Calculated properties

(2×2)-O/Ru(0001), 0.25 ML in hcp hollow sites, band of the O-C stretch of CH3 bonded to O (one mode per cell) at the reacting site after the step MeOH → OMe* + H* (MeOH dissociates at a bond to H), slab model with a cell area of 1.0 nm²; PBEsol (remark: not checked against measurements; the product may have lower forms); infrared intensity per cell for polarization perpendicular to the surface: 47 km/mol
amorphous In-Ga oxide (In:Ga = 3:1), O atom (bonded to 2 In and 1 Ga; 2.86 Å from the defect) at an O vacancy (charge 0; the missing O was bonded to 4 In; nearest metals In at 1.7 Å, In at 2.3 Å, In at 2.6 Å, In at 2.7 Å and Ga at 2.9 Å); r2SCAN (remark: such values missed their lab check; a learned potential made the glass; it may ionize in a larger cell); NQCC C_Q for ¹⁷O: 5.84 MHz; EFG asymmetry parameter η: 0.60
gaseous Sc(SH)3, name: tris(sulfanyl)scandium; G0W0@ωB97X-D3(BJ)//ωB97X-D3(BJ) (remark: not checked against measurements); ionization energy of occupied level 7, counted from the highest, degenerate levels grouped: 21.9 eV
gaseous Hf(C5Me5)2H2, from the crystal with space group P21212, 8 formula units per primitive cell, hypothetical packing copied from the Zr analogue; rev-vdW-DF2; molecular dipole moment: 2.24 D; average Hf–C bond length: 2.493 angstrom
amorphous Ga-Zn oxide (Ga:Zn = 5:1), Ga atom (neighbours O at 1.81, 1.82, 1.84 and 1.92 Å; nearest metal Ga at 2.95 Å; 2.69 Å from the defect) at an O vacancy with two H 3.8 and 4.0 Å away (charge +1; as unbonded H and H on metal; the missing O was bonded to 3 Ga; the metals nearest to the vacant site are Ga at 1.7 Å, Ga at 2.1 Å, Ga at 2.5 Å, Ga at 3.0 Å and Ga at 3.4 Å); LAK on r2SCAN geometries (remark: a learned potential made the glass; the isotropic part lacks core polarization; this form is never the stable one in HSE06); Fermi contact term of the ⁶⁹Ga nucleus: -36.1 MHz; ⁶⁹Ga hyperfine tensor principal component with the smallest absolute value: -35.0 MHz; intermediate-magnitude ⁶⁹Ga A-tensor principal component: -36.4 MHz; ⁶⁹Ga HFC tensor principal value of greatest magnitude: -36.9 MHz
bare (001)-oriented monoclinic ZrO2 surface, ordered monolayer of the carboxylic acid C7H6O2 (R-COOH → RCOO* + H*, R = phenyl, H* on a surface anion); r2SCAN+rVV10 on rev-vdW-DF2 geometries (remark: not checked against measurements; the surface may rebuild to a lower form; a small difference, which magnifies errors; at one density or more, includes a rearrangement of the surface); ΔE per added molecule (2.48 → 3.73 molecules/nm², ΔE < 0 favorable): -2.5 eV
H3PO4-mediated Si–N bond cleavage in the SiF3-N(SiH3)2 cluster model of SiN_x in water, with 1 more explicit water and 1 M etchant, adduct-forming associative path; PBE0-D3(BJ)/SMD//B3LYP-D4 (remark: this method missed its lab check; the change with temperature is unreliable; ωB97M-V's Si-N barriers are far below those from measured etch rates); common logarithm of the transition-state theory (TST) rate per bond per second in 1 molar etchant at 80 °C: 5.4; common logarithm of the transition-state theory (TST) rate per bond per second in 1 molar etchant at 160 °C: 4.8
reaction Cu(hfac)(cod)* → Cu(cyclo[CCH2CH2CHCHCH2CH2CH])(hfac)* + H* on Al-terminated θ-CuAl2(001) precovered with 1.6 hfac per nm², 1.83 nm² cell, cod: 1,5-cyclooctadiene, hfac: hexafluoroacetylacetonate; optB88-vdW//rev-vdW-DF2 (remark: the same calculation in rev-vdW-DF2 missed its lab check on clean surfaces' barriers; the barrier may be far too high, as the path may not begin at the reactant's lowest pose; the surface itself rearranges; the layer rearranges into a higher form than its reference, and a lower one may exist); ETS relative to the gas-phase reactant: -1.44 eV